- FeCo₆Pd (space group P3m1): PBEsol bulk modulus 222 GPa
- Al₃GaS₂Se₄ (space group P1): PET-MAD-S 1.6 (machine-learned potential) bulk modulus 33 GPa
- TaV₃Ga₂C₂ (space group P3m1): PBEsol bulk modulus 192 GPa
- InGaSe2 (space group P4/mmm): MACE-MPA-0 (machine-learned potential) bulk modulus 49 GPa
- FePt₂Ni (space group I-4m2): EAM (force field) bulk modulus 217 GPa
- Ca₅Ir₃O₁₂ (space group P-62m): SevenNet-l3i5 (machine-learned potential) bulk modulus 108 GPa
- CaHgO₂ (space group C2/m): r²SCAN bulk modulus 77 GPa
- Zr₂TiC₂ (space group C2/m): PET-OMat-S (machine-learned potential) bulk modulus 156 GPa